We ran DFT (PBEsol) on Ni2Pd4Co3In3 (space group P3m1) and found that its ΔHf is -0.06 eV per atom.

When trigonal Cd₅BeS₃Se₃ (space group P3m1, No. 156) is calculated with PET-MAD-S 1.6 (machine-learned potential), the minimum optical phonon frequency ω_min at the Γ point (imaginary modes negative) is 23.55 1/cm.

When orthorhombic CdHg₃STe₃ (space group Amm2, No. 38) (lattice fixed to that of MgHg₃STe₃) is calculated with r2SCAN meta-GGA, the K0 is 46 GPa.

When monoclinic Ge₅Si₇C₄ (space group Pm, No. 6) (under 15 GPa) is calculated with GFN1-xTB (tight binding), the volume per atom is 15.0 Å^3/atom.